Computed values

MgCp2 adsorbed on bare cubic TaN(100), distorted, coverage 0.65 per nm², intact by vdW-DF2 (remark: partly dissociated, with a bond stretched by over 18%; the thin slab distorts; the surface is metastable, as it has a lower form) => d_min(C_ads-Ta_surf) 2.31 Å